DFT results

r2SCAN+D4, Reuss's bound, as under hydrostatic pressure gives CaTiSiO5 (C2/c) a bulk modulus of 134 GPa. When it is measured, the bulk modulus is 131.4 GPa (titanite A2/a, isothermal, high-pressure A2/a phase, fit to data above 3.6 GPa, K' fixed at 4, high-pressure X-ray diffraction).

LDA predicts that orthorhombic CsHO (#36) has a lattice constant a of 4.216 Å, a lattice constant b of 10.830 Å and a lattice constant c of 4.256 Å.